At the r²SCAN on HSE06 geometries level, the (Zn_In–F_i) defect complex in c-indium oxide (charge -1, spin 1/2, on the In site with 6 O at a mean 2.18 Å, about C1 symmetry, nucleus: In with 6 O at 2.13 to 2.27 Å, 2.27 Å from the atom with the most spin) shows a ¹¹⁵In nuclear quadrupole coupling constant of 89.4 MHz and a ∫(ρ↑ − ρ↓) dV over the atom's Voronoi cell of -0.004 electrons.